Simulation summary

Task: estimate the harmonic transition-state theory on optB88-vdW//rev-vdW-DF2 result for loss of one H from adsorbed AlH3(N(CH3)3) to adsorbed AlH2(N(CH3)3) plus adsorbed H on the Ru(0001) surface precovered with 5.9 Cl per nm² (simulation cell of 1.02 nm² in the surface plane) (remark: the same calculation in rev-vdW-DF2 missed its lab check on clean surfaces' barriers; no saddle, as the path falls straight to the products; may be too fast, as any rise to the separated fragments isn't counted).
Answer: log10 kf(200 °C) in s⁻¹ 12.3, log10 kf(300 °C) in s⁻¹ 12.3, log10 kf(400 °C) in s⁻¹ 12.2 and log10 of the reactive sticking coefficient at 300 °C, neglecting site blocking by the layer 0.0

Task: estimate the harmonic transition-state theory on r2SCAN+rVV10//rev-vdW-DF2 result for the reaction Rh(C2H4)2(acac)* → Rh(C2H4)2* + acac* on Rh(111) precovered with 7.6 CO per nm² (1.57 nm² cell, acac: acetylacetonate) (remark: the same calculation in rev-vdW-DF2 missed its lab check on clean surfaces' barriers; the barrier may be far too high, as the path may not begin at the reactant's lowest pose; DFT didn't follow the whole path; the slab's lower magnetic state isn't used; may be too fast, as any rise to the separated fragments isn't counted).
Answer: log10 kf(200 °C) in s⁻¹ 1.4, log10 kf(300 °C) in s⁻¹ 3.7, log10 kf(400 °C) in s⁻¹ 5.3 and log10 of the reactive sticking coefficient at 300 °C, neglecting site blocking by the layer 0.0

Q: What does harmonic transition-state theory on optB88-vdW//rev-vdW-DF2 give for the reaction Ir(hfac)(CO)2* + O* → Ir(hfac)(CO)* + CO2* on Ir(111) precovered with 5.0 O per nm² (1.61 nm² cell, hfac: hexafluoroacetylacetonate) (remark: the same calculation in rev-vdW-DF2 missed its lab check on clean surfaces' barriers; the barrier may be far too high, as the path may not begin at the reactant's lowest pose; the barrier may be too low, as DFT didn't follow the whole path; DFT didn't follow the whole path; may be too fast, as any rise to the separated fragments isn't counted)?
A: The base-10 logarithm of the per-site forward rate constant in s⁻¹ at 200 °C and unit coverages is -9.6, the base-10 logarithm of the per-site forward rate constant in s⁻¹ at 300 °C and unit coverages is -5.7 and the base-10 logarithm of the per-site forward rate constant in s⁻¹ at 400 °C and unit coverages is -2.9.

Q: What does harmonic transition-state theory on RPBE//rev-vdW-DF2 give for the reaction ZrCl4* → ZrCl3* + Cl* on Al-terminated D023-ZrAl3(110)?
A: The log10 kf(200 °C) in s⁻¹ is 4.9, the log10 kf(300 °C) in s⁻¹ is 6.4, the log10 kf(400 °C) in s⁻¹ is 7.5, the log10 of the reverse rate constant in s⁻¹ at 300 °C, per site at unit coverages is 8.7 and the log₁₀ of the surface reaction probability per collision from the gas phase at 300 °C is -2.0.

Task: estimate the harmonic transition-state theory on optB88-vdW//rev-vdW-DF2 result for the splitting of surface-bound C2H2 into 2 surface-bound CH fragments on aluminum-terminated NiAl(100) (remark: the same calculation in rev-vdW-DF2 missed its lab check on barriers).
Answer: log10 kf(200 °C) in s⁻¹ -6.2, log10 kf(300 °C) in s⁻¹ -2.8, log10 kf(400 °C) in s⁻¹ -0.3, log10 of the reverse rate constant in s⁻¹ at 300 °C, per site at unit coverages -5.0 and log₁₀ of the surface reaction probability per collision from the gas phase at 300 °C 0.0

Task: estimate the harmonic transition-state theory on rev-vdW-DF2 result for the reaction Cu(P(CH3)3)(acac)* + H* → Cu(P(CH3)3)* + Hacac* on Al/Cu-terminated η2-CuAl(001) (axes b < c < a) (Hacac: acetylacetone (enol), acac: acetylacetonate) (remark: this method missed its lab check on barriers; the path's real top is probably higher; only an estimate, as no saddle converged).
Answer: base-10 logarithm of the per-site forward rate constant in s⁻¹ at 200 °C and unit coverages -2.7, base-10 logarithm of the per-site forward rate constant in s⁻¹ at 300 °C and unit coverages 0.1, base-10 logarithm of the per-site forward rate constant in s⁻¹ at 400 °C and unit coverages 2.0 and log10 of the reverse rate constant in s⁻¹ at 300 °C, per site at unit coverages -0.7

Task: estimate the harmonic transition-state theory on RPBE//rev-vdW-DF2 result for the dissociation of adsorbed Cp2MoH2 into adsorbed CpMoH2 and Cp on the Mo(321) surface bearing 10.8 H per square nanometre (simulation cell of 1.67 nm² in the surface plane) (remark: an adsorbate's ring lies on the surface, and has nearly left its metal; may be too fast, as any rise to the separated fragments isn't counted).
Answer: log10 kf(200 °C) in s⁻¹ 12.6, log10 kf(300 °C) in s⁻¹ 12.6 and log10 kf(400 °C) in s⁻¹ 12.6

Task: estimate the harmonic transition-state theory on rev-vdW-DF2 result for the reaction MoH2(Cp)* → MoH2* + (Cp)* on Mo/Si-terminated tetragonal MoSi2(110) (remark: this method missed its lab check on barriers).
Answer: log10 kf(200 °C) in s⁻¹ -6.2, log10 kf(300 °C) in s⁻¹ -2.6, log10 kf(400 °C) in s⁻¹ -0.1 and log10 of the reverse rate constant in s⁻¹ at 300 °C, per site at unit coverages 9.1

Task: estimate the harmonic transition-state theory on r2SCAN+rVV10//rev-vdW-DF2 result for the reaction SiF3N(CH3)2* → N(CH3)2* + SiF3* on Si/Ti-terminated C54-TiSi2(131) (axes a < b < c) (remark: the same calculation in rev-vdW-DF2 missed its lab check on barriers; DFT didn't follow the whole path).
Answer: log10 kf(200 °C) in s⁻¹ 9.5, log10 kf(300 °C) in s⁻¹ 10.0, log10 kf(400 °C) in s⁻¹ 10.3, log10 of the reverse rate constant in s⁻¹ at 300 °C, per site at unit coverages 1.9 and log₁₀ of the surface reaction probability per collision from the gas phase at 300 °C 0.0